Ag<sub>7</sub>Au<sub>4</sub>Sb(100) surface (C2/m, no. 12), 13.0 Å thick film by r2SCAN → ⟨d<sub>NN</sub>⟩ 2.834 angstrom, separation of the film's two opposite outermost atomic planes 11.59 angstrom, shortest interatomic contact 2.775 angstrom
SeSn<sub>2</sub>Te<sub>2</sub> (R-3m, no. 166), two-dimensional structure, 1 monolayer by r2SCAN+rVV10 → ⟨d<sub>NN</sub>⟩ 2.932 angstrom, thickness d from the bottommost to the topmost atom 6.799 angstrom, lattice constant a 4.164 angstrom
Co<sub>5</sub>Mo(10-10) surface (P-62m, no. 189), 3.8 Å thick film by r2SCAN → ⟨d<sub>NN</sub>⟩ 2.429 angstrom, separation of the film's two opposite outermost atomic planes 2.536 angstrom, shortest interatomic contact 2.377 angstrom
K2CdGeSe4, (100) film, about 8 Å thick (on the ordered crystal's own axes), with S for the outermost Se by PBEsol → ⟨d<sub>NN</sub>⟩ 2.509 angstrom, thickness d from the bottommost to the topmost atom 6.021 angstrom, nearest-neighbor distance between a substituted site and the rest of the film 2.141 angstrom
KScSe<sub>2</sub>(10-10) surface (P-3m1, no. 164), 13.6 Å thick film by HSE06 → ⟨d<sub>NN</sub>⟩ 2.805 angstrom, separation of the film's two opposite outermost atomic planes 12.43 angstrom, shortest interatomic contact 2.578 angstrom
ordered Hg<sub>0.25</sub>Zn<sub>0.75</sub>Se(11-20) surface (P3m1, no. 156), 8.1 Å thick film by HSE06 → ⟨d<sub>NN</sub>⟩ 2.438 angstrom, separation of the film's two opposite outermost atomic planes 6.999 angstrom, shortest interatomic contact 2.380 angstrom
S<sub>6</sub>Sn<sub>2</sub>Ta (C2/m, no. 12), two-dimensional structure, 2-layer-thick film by r2SCAN+D3(BJ) → ⟨d<sub>NN</sub>⟩ 2.498 angstrom, thickness d from the bottommost to the topmost atom 8.935 angstrom, mean interlayer distance 5.886 angstrom
ordered W<sub>0.5</sub>Mo<sub>0.5</sub>Ge<sub>2</sub>(010) surface (Cmmm, no. 65), 4.1 Å thick film by r2SCAN → ⟨d<sub>NN</sub>⟩ 2.612 angstrom, separation of the film's two opposite outermost atomic planes 2.587 angstrom, shortest interatomic contact 2.572 angstrom
Mg2HgZnS4 (P3m1), (11-20) surface, 6.0 Å film by HSE06 → ⟨d<sub>NN</sub>⟩ 2.369 angstrom, separation of the film's two opposite outermost atomic planes 4.558 angstrom, shortest interatomic contact 2.255 angstrom
IrB3 (P63/mmc), (11-20) surface, 7.3 Å film by r2SCAN → ⟨d<sub>NN</sub>⟩ 1.803 angstrom, separation of the film's two opposite outermost atomic planes 5.872 angstrom, shortest interatomic contact 1.602 angstrom
TaZn<sub>3</sub>(0001) surface (P6<sub>3</sub>/mmc, no. 194), 15.5 Å thick film by r2SCAN → ⟨d<sub>NN</sub>⟩ 2.660 angstrom, separation of the film's two opposite outermost atomic planes 14.09 angstrom, shortest interatomic contact 2.584 angstrom
Cu<sub>2</sub>GaLaSn(100) surface (P4/nmm, no. 129), 4.4 Å thick film by r2SCAN → ⟨d<sub>NN</sub>⟩ 2.623 angstrom, separation of the film's two opposite outermost atomic planes 2.913 angstrom, shortest interatomic contact 2.483 angstrom
IrRh(001) surface (Pmmn, no. 59), 10.8 Å thick film by r2SCAN → ⟨d<sub>NN</sub>⟩ 2.627 angstrom, separation of the film's two opposite outermost atomic planes 9.243 angstrom, shortest interatomic contact 2.590 angstrom
NpSi(001) surface (Cmcm, no. 63), 6.8 Å thick film by r2SCAN → ⟨d<sub>NN</sub>⟩ 2.354 angstrom, separation of the film's two opposite outermost atomic planes 5.555 angstrom, shortest interatomic contact 2.290 angstrom
Au3Sn2Bi (P21/m), (010) surface, 8.4 Å film by r2SCAN → ⟨d<sub>NN</sub>⟩ 2.798 angstrom, separation of the film's two opposite outermost atomic planes 6.891 angstrom, shortest interatomic contact 2.720 angstrom
Ba<sub>2</sub>Bi<sub>2</sub>In<sub>3</sub>(100) surface (C2/m, no. 12), 5.8 Å thick film by PBEsol → ⟨d<sub>NN</sub>⟩ 3.154 angstrom, separation of the film's two opposite outermost atomic planes 3.845 angstrom, shortest interatomic contact 2.916 angstrom